Computed values

Calculations on the (110) zincblende CdO surface (slab thickness = 5.5 Å) with optB88-vdW yield an E$_{vac}$ − E$_{VBM}$ of 5.80 eV. Calculations on a sheet of WSTe (P-3m1) (1 layer) with DFT (PBE) yield an effective mass of electrons of 0.64 m₀. With SevenNet-l3i5+D3(BJ) (machine-learned potential), we obtain for PbSi$_{5}$C$_{6}$ (P31m) an E$_{f}$ of 0.05 eV atom⁻¹. With DFT (PBEsol), we obtain for the (11$\bar{2}$0) TiSiC$_{2}$ surface (P3m1) (slab thickness = 6.5 Å) a specific surface energy of 2.09 J/m^2. Calculations on neutral antisite Al on the Ga sublattice in indium gallium aluminum arsenide (InGaAlAs$_{3}$) (Imm2) (calculated in a cell of 30 atoms) with HSE06@PBE yield a computed widest gap in the density of states around E$_{F}$ of 1.468 eV and a computed HOMO-LUMO energy gap ΔE$_{HL}$ of 1.468 eV. With DFT (PBE), we obtain for C16 Zr2Ni (I4/mcm) a near-Fermi-level density of states (DOS, window half-width ≈ 0.2 eV) of 1.088 states/eV per atom. With DFT (PBEsol), we obtain for a neutral interstitial H atom in RuAl$_{2}$ intermetallic (I4/mmm) (calculated in a cell of 27 atoms) (remark: doubtful) a net spin magnetisation per cell of 0.001 μB and a largest on-site spin moment of 0.000 μB. With PBEsol+D3, we obtain for an isolated sheet of Bi$_{2}$Sb$_{2}$Se$_{3}$Te$_{3}$ (C2/m) (2 monolayers) an E$_{vac}$ − E$_{VBM}$ of 5.06 eV.